tetragonal Ba2ScSe4 (I4/mmm) by BLYP (remark: doubtful: it includes the strain energy of another functional's geometry) => energy of formation -1.94 eV per atom
tetragonal Ni12AlSi3 (P4/mmm) by PBEsol => energy of formation -0.51 eV per atom
trigonal NbW3S7Se (P3m1) by optB88-vdW (remark: doubtful: it includes the strain energy of another functional's geometry) => energy of formation -1.01 eV per atom
AuCd2InS4 (I-42m) by HSE06 => energy of formation -0.55 eV per atom
orthorhombic AuZn5 (Amm2) by PBEsol => energy of formation -0.10 eV per atom
monoclinic Au3Ag7 (C2/m) by HSE06 => energy of formation -0.05 eV per atom
orthorhombic ZrNiRh2 (Pmmm) by r²SCAN => energy of formation -0.65 eV per atom
tetragonal ScIrCo2 (P4/mmm) by LDA => energy of formation -0.30 eV per atom
tetragonal Ba4Rh2Au2CN (I4/mmm) by OFR2 (remark: doubtful: it includes the strain energy of another functional's geometry) => energy of formation -0.54 eV per atom
Pb2Cd4Se3Te3 (Cm) by PBEsol+D3(BJ) (remark: doubtful: it includes the strain energy of another functional's geometry) => energy of formation -0.24 eV per atom
trigonal Mg3Pd4Cd2 (P-3m1) by vdW-DF-cx (remark: doubtful: it includes the strain energy of another functional's geometry) => energy of formation -0.51 eV per atom
tetragonal Y2Hf3NbRh6 (I4mm) by PBEsol => energy of formation -0.74 eV per atom